Ga2CrMoO6 (R3) by r²SCAN => density 6.24 g/cm³, energy above competing phases 93 meV/atom, cohesive energy 5.22 eV/atom
tetragonal Ag2HgO2 (P41212, tetragonal) by r2SCAN+rVV10 => density 9.51 g/cm³, energy above competing phases -16 meV/atom, cohesive energy 2.85 eV/atom
monoclinic CoS2O7 (C2, monoclinic) by r2SCAN+U => density 3.21 g/cm³, energy above competing phases -25 meV/atom
Cs4Ag2Te3 (I-4) by r²SCAN => density 4.62 g/cm³, energy above competing phases 24 meV/atom, cohesive energy 2.59 eV/atom
Sc2Rh5BeB2 (P4/mbm) by r²SCAN => density 8.44 g/cm³, energy above competing phases -58 meV/atom, cohesive energy 6.03 eV/atom, states at Fermi level 0.40 per eV per atom
rhombohedral K4HgAs2 (R-3m, rhombohedral) by r²SCAN => density 3.16 g/cm³, energy above competing phases -84 meV/atom, cohesive energy 1.94 eV/atom
cubic Cu3Co4O12 (Im-3, cubic), treated as non-magnetic by PBE => density 5.81 g/cm³, cohesive energy 4.26 eV/atom, states at Fermi level 1.16 per eV per atom
tetragonal BaHo2ZnO5 (I4/mcm, tetragonal) by PBE => density 8.23 g/cm³, energy above competing phases 56 meV/atom
rhombohedral MoF3 (R-3c, rhombohedral) by r²SCAN => density 4.47 g/cm³, cohesive energy 4.66 eV/atom [measured: density = 4.5 g/cm³ (VF3 type, rhombohedral, powder, X-ray)]
orthorhombic TbInS3 (Cmcm, orthorhombic) by r²SCAN => density 5.75 g/cm³
Hf5Ir3B (P63/mcm) by r²SCAN => density 15.82 g/cm³, energy above competing phases 138 meV/atom, cohesive energy 7.39 eV/atom, states at Fermi level 0.88 per eV per atom
SrLaCuFeO5 (Cc) by r2SCAN+U => density 5.74 g/cm³, energy above competing phases 36 meV/atom
orthorhombic Yb2Al3Sn3 (Cmmm, orthorhombic) by r²SCAN => density 7.44 g/cm³, states at Fermi level 0.48 per eV per atom
rhombohedral PbNi3S2 (R-3m, rhombohedral) by r²SCAN => density 6.59 g/cm³, cohesive energy 3.96 eV/atom, states at Fermi level 0.43 per eV per atom
rhombohedral Pd3PbBiS2 (R-3m, rhombohedral) by r²SCAN => density 9.18 g/cm³, states at Fermi level 0.256 per eV per atom
monoclinic LiY4RhSi4 (P21/m, monoclinic) by r²SCAN => density 4.77 g/cm³, energy above competing phases 20 meV/atom, cohesive energy 5.10 eV/atom, states at Fermi level 0.39 per eV per atom
U2Si (C2/m), no spin by r²SCAN => density 14.38 g/cm³, cohesive energy 5.46 eV/atom, states at Fermi level 1.817 per eV per atom
Ag2CdI4 (I-4) by r2SCAN+rVV10 => density 5.45 g/cm³, energy above competing phases 18 meV/atom, cohesive energy 2.37 eV/atom
Mg3Rh (P4/mmm) by r²SCAN => density 3.99 g/cm³, energy above competing phases 32 meV/atom, cohesive energy 2.95 eV/atom, states at Fermi level 0.33 per eV per atom
tetragonal Li8N2Te (I41md, tetragonal) by r²SCAN => density 2.61 g/cm³, cohesive energy 2.85 eV/atom
LiYSiO4 (I-4) by r²SCAN => density 4.09 g/cm³, cohesive energy 6.27 eV/atom
tetragonal GaSn2Cl5 (I4/mcm, tetragonal) by r2SCAN+rVV10 => density 3.89 g/cm³, energy above competing phases 67 meV/atom, cohesive energy 3.16 eV/atom
chalcopyrite BeCN2 (I-42d, tetragonal) by r²SCAN => density 3.34 g/cm³, energy above competing phases 69 meV/atom, cohesive energy 5.71 eV/atom
triclinic (C4H4N2)(C2I2) (P-1, triclinic) by r2SCAN+D4 => density 2.73 g/cm³, energy above competing phases 527 meV/atom
GdGaF6 (R-3) by r²SCAN => density 4.68 g/cm³, energy above competing phases 56 meV/atom, cohesive energy 5.12 eV/atom
rhombohedral Tl3Be2F7 (R3m, rhombohedral), treated as non-magnetic by r2SCAN+rVV10 => density 6.57 g/cm³, cohesive energy 4.49 eV/atom
orthorhombic ReCoOs (Ama2, orthorhombic), treated as non-magnetic by r²SCAN => density 18.63 g/cm³, cohesive energy 6.76 eV/atom, states at Fermi level 0.791 per eV per atom
monoclinic Sr2BC2N2(CN) (P21/m, monoclinic) by r²SCAN => density 3.00 g/cm³, cohesive energy 5.63 eV/atom
orthorhombic KAuTe (Cmcm, orthorhombic) by rev-vdW-DF2 => density 5.81 g/cm³
CsAu4Ge (Cmcm), no spin by r²SCAN => density 11.47 g/cm³, cohesive energy 3.15 eV/atom, states at Fermi level 0.37 per eV per atom
tetragonal KAuH2 (I4/mcm, tetragonal) by r2SCAN+rVV10 => density 6.08 g/cm³, energy above competing phases -42 meV/atom, cohesive energy 2.64 eV/atom
orthorhombic LaCrOS2 (Pnma, orthorhombic) by r²SCAN => density 5.09 g/cm³, energy above competing phases -27 meV/atom, cohesive energy 5.52 eV/atom